First-principles data

- YbMg2Bi2 (P-3m1), neutral Bi vacancy, under -1.2% of biaxial strain in the (0001) plane, 30-atom cell, from the pure elements: MACE-MPA-0 (machine-learned potential) defect formation energy 2.31 eV
- Hf5N5O2 (No. 12), neutral vacancy on the O sublattice, relative to the pure elements, supercell of 36 atoms: r2SCAN defect formation energy 6.69 eV
- ZnLaPO (No. 59), neutral vacancy on the P sublattice, 32-atom supercell, +0.5% in-plane biaxial strain, (100)-oriented in the ordered crystal's frame, pure-element reservoirs: PBE defect formation energy 2.21 eV
- AlGaN2 (No. 156), neutral native Al interstitial, biaxially strained by +2% in the (0001) plane, supercell of 32 atoms, pure-element chemical potentials: PET-MAD-S 1.6 (machine-learned potential) defect formation energy 5.72 eV
- HfSiC2 (No. 156), neutral vacancy on the Si sublattice (site 1 of 3), relative to the pure elements, supercell of 36 atoms: PBEsol (remark: doubtful) defect formation energy 7.06 eV
- MgSiP2O8 (No. 38), neutral native O interstitial, relative to the pure elements, supercell of 24 atoms: WC (remark: doubtful: it includes the strain energy of another functional's geometry) defect formation energy 2.97 eV
- inverse Heusler CoMn2Si, neutral vacancy on the Mn sublattice (next to 4 Mn and 4 Si), relative to the pure elements, supercell of 32 atoms: LAK (remark: doubtful: it includes the strain energy of another functional's geometry) defect formation energy -1.92 eV
- 6H-carborundum (No. 186), neutral vacancy on the C sublattice (site 2 of 3), Si-rich case, periodic cell with 48 atoms: PBE defect formation energy 3.53 eV
- Ge3Si (Cm), neutral Si vacancy (site 1 of 3), 36-atom cell, Ge-rich: MACE-MPA-0 (machine-learned potential) defect formation energy 2.07 eV
- MgPb3Se2Te2 (No. 166), neutral vacancy on the Pb sublattice (next to 6 Te), relative to the pure elements, supercell of 32 atoms: SevenNet-0 (machine-learned potential) defect formation energy 0.91 eV
- AuCd (R-3m), neutral Cd-on-Au antisite, 32-atom cell, Au-rich: PBEsol defect formation energy 0.33 eV
- Mg4S2SeTe (Cmmm), neutral Se vacancy, 32-atom cell, from the pure elements: PET-OMat-S (machine-learned potential) defect formation energy 3.92 eV
- Al6TaTi (No. 65), neutral vacancy on the Ta sublattice, relative to the pure elements, supercell of 32 atoms: PET-OMAD-S (machine-learned potential) defect formation energy 2.05 eV
- CdZn5S6 (P3m1), neutral S vacancy (site 3 of 6), 36-atom cell, from the pure elements: PBE defect formation energy 3.11 eV
- Mo2S3Se (No. 31), neutral vacancy on the S sublattice (site 3 of 3), relative to the pure elements, supercell of 24 atoms: LDA defect formation energy 3.82 eV
- AgTi2 (No. 139), neutral vacancy on the Ti sublattice, Ag-rich case, periodic cell with 27 atoms: PET-OMAD-S (machine-learned potential) defect formation energy 2.31 eV
- rock-salt SrTe (Fm-3m), neutral Te vacancy, 32-atom cell, Te-rich: r2SCAN defect formation energy 4.67 eV
- W2MoS6, neutral Mo-on-W antisite (site 1 of 2) in a sheet, 27-atom cell, from the pure elements: LDA defect formation energy -0.18 eV
- WTaS4 (No. 187), neutral vacancy on the S sublattice (next to 3 Ta), relative to the pure elements, supercell of 24 atoms: PET-MAD-S 1.6 (machine-learned potential) (remark: doubtful: it includes the strain energy of another functional's geometry) defect formation energy 3.29 eV
- beta-zirconium monosilicide, neutral vacancy on the Zr sublattice, Si-rich case, periodic cell with 24 atoms: PET-OMat-S (machine-learned potential) defect formation energy 1.84 eV
- Sr2H3I (No. 164), neutral vacancy on the H sublattice (12-fold site), relative to the pure elements, supercell of 24 atoms: PBE defect formation energy 0.90 eV
- VNbO4 (P21/c), neutral Nb vacancy, 36-atom cell, from the pure elements: r2SCAN (remark: doubtful: it includes the strain energy of another functional's geometry) defect formation energy 5.68 eV
- ZrHfSi2O8 (No. 6), neutral native O interstitial, relative to the pure elements, supercell of 24 atoms: MACE-MPA-0+D3(BJ) (machine-learned potential) defect formation energy 1.56 eV
- Sn2S3Se (No. 156), neutral native S interstitial, biaxially strained by +1% in the (0001) plane, supercell of 24 atoms, pure-element chemical potentials: r2SCAN (remark: doubtful: it includes the strain energy of another functional's geometry) defect formation energy 1.78 eV